| Crystal | Space group | Method | Result |
|---|---|---|---|
| RuSc2Ge2 | C2/m, no. 12 | DFT-r2SCAN | Ge 4p PDOS per atom integrated over occupied states 3.1; mean energy of the filled germanium 4p states measured from the Fermi level -3.29 eV |
| PbTlCa4N2 | Amm2, no. 38 | DFT-r2SCAN | Drude plasma energy ħΩ_p 3.52 eV; square root of the mean-square Fermi velocity 7.07 ×10⁵ m/s; ρλ 31.6 ×10⁻¹⁶ Ω m²; ħω_p,min 0.34 eV; Drude plasma energy (maximum over directions) 5.56 eV; best-axis ρλ 14.2 ×10⁻¹⁶ Ω m² |
| In16Pt7Dy2 | Cmmm, no. 65 | DFT-r2SCAN | maximum ρλ over the transport axes 36.2 ×10⁻¹⁶ Ω m² |
| Pu3PaCs3Se8 | R-3m, no. 166 | r2SCAN+rVV10 | distance to the convex hull 2 meV/atom; cohesive energy (E_coh) 4.60 eV atom⁻¹; density 6.21 g/cc; formation energy E_f calculated with spin–orbit coupling (SOC) -1.783 eV atom⁻¹ |
| SnMg23Y6 | Fm-3m, no. 225 | DFT-r2SCAN | PDOS(EF) of yttrium 4d orbitals per eV per atom of Y 1.26; PDOS(EF) of tin 5s orbitals per eV per atom of Sn 0.015; PDOS(EF) of tin 5p orbitals per eV per atom of Sn 0.14 |
| BiPmO4 | C2/c, no. 15 | DFT-r2SCAN | mean atoms-in-molecules (AIM) charge on Pm 2.27 e; mean atoms-in-molecules (AIM) charge on Bi 2.56 e; mean atoms-in-molecules (AIM) charge on O -1.21 e |
| SrBa3Cl4F4 | P4mm, no. 99 | DFT-r2SCAN | calculated bandgap energy 5.92 eV |
| Sn2In6Co | P-62m, no. 189 | DFT-r2SCAN | absolute value of the spin moment μS at the Co site (SOC included) 0.62 μ_B |
| Al2Au2Mg | Pmmn, no. 59 | DFT-r2SCAN | PDOS(EF) of gold 5d orbitals per eV per atom of Au 0.060; PDOS(EF) of aluminum 3p orbitals per eV per atom of Al 0.37 |
| Ru2SrBaO8 | R-3, no. 148 | DFT-r2SCAN | stiffness coefficient c15 -1.8 GPa |
| In2Au8Cu | Immm, no. 71 | DFT-r2SCAN | average interband ε₂ between 800 and 2500 nm 32 |
| Ti2Mg2SrO7 | Imm2, no. 44 | DFT-r2SCAN | dNN(Ti–O) 1.81 Å; dNN(Mg–O) 2.00 Å; dNN(Sr–O) 2.68 Å |
| GaKGeO4 | P31c, no. 159 | DFT-r2SCAN | K 3p PDOS per atom integrated over occupied states 6.0; centroid of the occupied K 3p PDOS (E_VBM = 0) -11.06 eV; Ga 4s PDOS per atom integrated over occupied states 0.5; centroid of the occupied Ga 4s PDOS (E_VBM = 0) -5.71 eV; Ga 4p PDOS per atom integrated over occupied states 0.8; centroid of the occupied Ga 4p PDOS (E_VBM = 0) -3.07 eV |
| Sr2USe4 | Pbam | r2SCAN+rVV10 | VB1–VB2 splitting in the spin channel of the VBM 0.28 eV |
| Ta3NbCo2 | Fmm2 | DFT-r2SCAN | ε2 at 0.5 eV excluding the intraband (Drude) term 98; ε2 at 0.75 eV excluding the intraband (Drude) term 65; ε2 at 1 eV excluding the intraband (Drude) term 50; ε2 at 1.25 eV excluding the intraband (Drude) term 44; ε2 at 1.5 eV excluding the intraband (Drude) term 43; ε2 at 2 eV excluding the intraband (Drude) term 28 |
| Zr3HfSb2 | P-4m2, no. 115 | DFT-r2SCAN | Hf 5d PDOS per atom integrated over occupied states 3.2; mean energy of the filled hafnium 5d states measured from the Fermi level -1.85 eV; Zr 4d PDOS per atom integrated over occupied states 3.2; mean energy of the filled zirconium 4d states measured from the Fermi level -1.95 eV; Sb 5s PDOS per atom integrated over occupied states 1.4; mean energy of the filled antimony 5s states measured from the Fermi level -10.48 eV |
| SnAu4Cu | Pmmm, no. 47 | DFT-r2SCAN | R(450 nm) 65 %; R(550 nm) 71 %; R(633 nm) 75 %; R(650 nm) 76 % |
| Y2Au | Pnma | DFT-r2SCAN | heat of formation -0.71 eV atom⁻¹ |
| Y2DyNa3S6 | C2/m, no. 12 | DFT-r2SCAN | effective hole mass parallel to b 0.88 m0; mh* along a 0.88 m0; hole effective mass perpendicular to the ab plane 2.2 m0 |
| Zn3Pd2Nb | P4/mmm, no. 123 | DFT-r2SCAN | Nb 4d PDOS per atom integrated over occupied states 4.8; mean energy of the filled niobium 4d states measured from the Fermi level -1.86 eV; Pd 4d PDOS per atom integrated over occupied states 9.6; mean energy of the filled palladium 4d states measured from the Fermi level -3.19 eV; Zn 3d PDOS per atom integrated over occupied states 10; mean energy of the filled zinc 3d states measured from the Fermi level -7.30 eV |
| PaCsPo3 | Pm-3m, no. 221 | r2SCAN+rVV10 | volume per atom 44.4 Å³ per atom |
| TiZrSc | P-6m2, no. 187 | DFT-r2SCAN | bare intraband plasma frequency ħω_p 3.35 eV; smallest eigenvalue of the unscreened plasma frequency tensor 2.96 eV; lowest plasmon energy ħω_pl 6.86 eV; solar-weighted absorptance of an optically thick sample 43 %; T_vis of a 10 nm film 19 %; hyperbolic window width 0.00 eV |
| AuLi3Se2 | Ibam, no. 72 | DFT-HSE06 | calculated bandgap energy 2.86 eV |
| Zn2CdMg2Te5 | I-4m2, no. 119 | r2SCAN with spin–orbit coupling | spin-orbit-induced spin splitting in the valence band 0.00 meV; CB spin splitting 0.00 meV; conduction band spin splitting parameter αc 0.09 eV Å |
| ZrPd6Zn5 | Cmmm | DFT-r2SCAN | stiffness coefficient c11 202 GPa; stiffness coefficient c12 134 GPa; stiffness coefficient c13 138 GPa; stiffness coefficient c22 205 GPa; stiffness coefficient c23 138 GPa; stiffness coefficient c33 193 GPa |
| Y2NiAu3 | Pmm2 | DFT-r2SCAN | Y 4d PDOS per atom integrated over occupied states 2.1; mean energy of the filled yttrium 4d states measured from the Fermi level -2.79 eV; Ni 3d PDOS per atom integrated over occupied states 8.9; mean energy of the filled nickel 3d states measured from the Fermi level -1.30 eV; Au 5d PDOS per atom integrated over occupied states 9.6; mean energy of the filled gold 5d states measured from the Fermi level -4.94 eV |
| Hf2FeCo | Fm-3m | DFT-r2SCAN | ε2 at 3 eV excluding the intraband (Drude) term 17; ε2 at 5 eV excluding the intraband (Drude) term 11 |
| InSr3P3 | Pnma, no. 62 | r2SCAN+rVV10 | effective hole mass parallel to b 0.29 m0; mh* along c 1.3 m0; mh* along a 1.8 m0 |
| Ga9Sc2Y | P4/mmm, no. 123 | DFT-r2SCAN | heat of formation -0.52 eV atom⁻¹ |
| InMgBa2 | Imm2, no. 44 | DFT-r2SCAN | volume per atom 38.9 Å³ per atom |
| CoRh4Zn2Ge | P4/mmm | DFT-r2SCAN | bare intraband plasma frequency ħω_p 4.00 eV; smallest eigenvalue of the unscreened plasma frequency tensor 3.87 eV; lowest plasmon energy ħω_pl 19.25 eV; solar-weighted absorptance of an optically thick sample 43 %; T_vis of a 10 nm film 19 %; hyperbolic window width 0.00 eV |
| LaAg3 | Pmmn | DFT-r2SCAN | Drude plasma energy ħΩ_p 3.61 eV; square root of the mean-square Fermi velocity 4.99 ×10⁵ m/s; ρλ 20.1 ×10⁻¹⁶ Ω m²; ħω_p,min 3.06 eV; Drude plasma energy (maximum over directions) 3.96 eV; best-axis ρλ 17.0 ×10⁻¹⁶ Ω m² |